First-principles data

At the r²SCAN+D3(BJ) level, SnGe2O6 [P-31m] shows a mean electron mass of 0.23 m_e. According to MACE-MPA-0 (machine-learned potential), Sc3CuO6 [P-1] (+1.5% biaxial strain parallel to (010)) has an energy relative to the unstrained cell of 4.830 meV/atom and a mean in-plane stress, positive in tension of 4.520 GPa. According to PBE0, Ba2AuP [R3m] has a calculated smallest direct gap of 1.992 eV. At the GGA-PBEsol level, BaSrMgMoO6 [F-43m] shows a mean electron mass of 1.02 m_e. At the PET-MAD-S 1.6 (machine-learned potential) level, MgZnCl4 [I-4] shows an energy of mixing from ZnCl2 and MgCl2 in the I-42d structure of 3.523 meV/atom. According to GGA-PBEsol, Nb3Ta2Mo [Amm2] has a longitudinal speed of sound in a polycrystal of 4.739 km/s, a transverse speed of sound in a polycrystal of 1.991 km/s and an elastic Debye temperature of 260.1 K. At the PET-MAD-S 1.6 (machine-learned potential) level, YScInN3 [P3m1] (-0.75% biaxial strain in the (10-10) plane) shows a volume of 12.7 Å³/atom. At the HSE12s level, BaMgB2O5 [C2] (+0.5% biaxial strain parallel to (100)) shows a lowest optical phonon at the zone centre (negative if imaginary) of 103.1 cm⁻¹. At the MACE-MPA-0 (machine-learned potential) level, PtRhCu2 [Fm-3m] shows a shear modulus (Hill average) of 45.75 GPa, a Young's modulus (Hill average) of 126.4 GPa, an elastic constant C11 of 187.8 GPa, an elastic constant C12 of 173.2 GPa, an elastic constant C44 of 119.6 GPa and a Poisson's ratio (Hill average) of 0.382. At the GGA-PBEsol level, LaZr2Ir2 [I4/mmm] (remark: without LO-TO splitting) shows a top optical phonon of 231 cm-1. At the GGA-PBEsol level, PbGaAlS4 [P4/nbm] shows a volume of 22.7 Å³/atom. According to LDA, CuNi4Al5 [P4/mmm] has an energy of formation of -0.62 eV/atom. According to MS-PBEl, AuAlSe2 [R-3m] has a mean electron mass of 0.17 m_e. According to r²SCAN, Ba2GeSe4 [P21/m] (remark: without LO-TO splitting) has a top optical phonon of 289 cm-1. According to r²SCAN, Hf3ZrC2N2 [P-6m2] has a density of states within about 0.2 eV of the Fermi level of 0.233 states/eV per atom. At the rVV10 level, CaMgBiI [R-3m] shows a bulk modulus of 24 GPa. According to HSE06+BSE, CdPbF6 [R-3] has a refractive index at 589 nm with excitons of 1.897. According to vdW-DF3-opt2, YAuIn5 [P4/mmm] has a density of states within about 0.2 eV of the Fermi level of 0.445 states/eV per atom. According to GGA-PBEsol, NaLiZnSe2 [P3m1] has a hole mass (harmonic mean over directions) of 0.445 m_e, a shear modulus (Hill average) of 20.59 GPa, a Young's modulus (Hill average) of 51.98 GPa, an elastic constant C11 of 76.33 GPa and an elastic constant C12 of 29.29 GPa. At the r²SCAN level, MgAl4 [I4/m] shows a density of states within about 0.2 eV of the Fermi level of 0.395 states/eV per atom, a Drude plasma energy (mean over directions) of 10.28 eV, a Drude plasma energy (in the basal plane) of 10.09 eV, a Drude plasma energy (along c) of 10.66 eV, a resistivity times mean free path, ρλ (mean over directions) of 6.565 10⁻¹⁶ Ω m² and a resistivity times mean free path, ρλ (in the basal plane) of 6.742 10⁻¹⁶ Ω m². At the HSE03 level, K6Zn3O [C2/m] shows a density of states within about 0.2 eV of the Fermi level of 0.399 states/eV per atom. At the r²SCAN level, MgRuPd2 [P4/mmm] shows a volume of 14.8 Å³/atom. At the PET-MAD-S 1.6 (machine-learned potential) level, Ba3MgAg2 [P4/mmm] shows an energy of formation of -0.20 eV/atom. According to r²SCAN+D3(BJ), LiNbO3-type magnesium titanate [R3c] has a mean electron mass of 1.89 m_e. According to PET-MAD-S 1.6 (machine-learned potential), ZnCd3SeTe3 [Pmm2] has a lowest optical phonon at the zone centre (negative if imaginary) of 28.46 cm⁻¹. At the r²SCAN level, In5Al2As4P3 [R3m] shows a volume of 25.7 Å³/atom. At the r²SCAN level, PdAu2Zn2 [R-3m] (remark: without LO-TO splitting) shows a top optical phonon of 179 cm-1. At the RPA@r²SCAN level, Al2CTe [P-4m2] shows an energy of formation of -0.22 eV/atom. According to LAK, Al2PSb [R3m] has a volume of 25.5 Å³/atom. At the HSE06 level, KRbLaYTe2S2 [P2/m] shows a calculated band gap of 2.48 eV. According to r²SCAN+rVV10, TiPt4 [I4/m] has a density of states within about 0.4 eV of the Fermi level of 1.054 states/eV per atom. At the r²SCAN+D3(BJ)-ATM level, Cs2Rb2OI2 [I4/mmm] shows a mean electron mass of 0.36 m_e.